## K₄Ag₆BaF₂₄ (I4, #79)
a learned potential, harmonic, on a structure that the potential relaxed and DFT didn't results
MLIP-predicted lowest ω_opt(Γ) (< 0 if imaginary): -33 cm⁻¹
maximum phonon frequency at Γ from a machine-learned interatomic potential (no NAC): 663 cm⁻¹
lowest cell-doubling zone-boundary phonon frequency (MLIP, imaginary modes shown as negative): -33 cm⁻¹
largest imaginary phonon frequency from a machine-learning potential (given as negative, 0 if none): -33 cm⁻¹
MLIP maximum phonon frequency: 663 cm⁻¹

## BaZr4Si2 (P42/mnm)
r2SCAN meta-GGA results
remark: the magnetic order is undecided
magnetic moment: 0.00 μB per atom

## Mg₃WP₄ (Pmn2₁, #31)
r²SCAN+rVV10 results
calculated smallest direct band-gap energy Eg,dir: 1.34 eV

## Mn₂NbSi (Fm3̄m, #225)
r2SCAN meta-GGA results
ρ: 7.72 g/cc
energy relative to competing phases: 223 meV atom⁻¹
cohesive energy: 4.62 eV atom⁻¹
density of states at the Fermi energy: 0.68 per eV per atom

## Ca5V3O13 (P63/m)
r2SCAN meta-GGA results
spin-spiral energy gain over the lowest collinear state: 0.0 meV per magnetic atom
deviation from collinearity of the nearest mutually rotated spins in the spin spiral: 0.00 deg
turn angle per unit length of the magnetic spiral: 0 ° per nm

## Ru₃Pt₃Ga (P1, #1)
r2SCAN meta-GGA results
magnetic moment: 0.00 μB per atom

## KNa₁₃LaTcSi₄O₂₀ (P1, #1)
r2SCAN meta-GGA results
average volume per atom: 13.4 Å^3/atom

## Zr(CN2)2 (Pbcn)
r²SCAN+rVV10 results
formation energy: -0.60 eV atom⁻¹

## Cs₆LiTl₅Sn₇ (Cm, #8)
r2SCAN meta-GGA results
formation energy: -0.29 eV atom⁻¹

## LuCu7O12 (Im-3)
r²SCAN+U results
compression modulus: 209 GPa

## LiAg₂VO₄ (I4̄, #82)
r2SCAN meta-GGA results
average volume per atom: 13.1 Å^3/atom

## TaOs8C (Cmcm), (001) surface
r2SCAN meta-GGA results
specific surface energy: 2.81 J/m2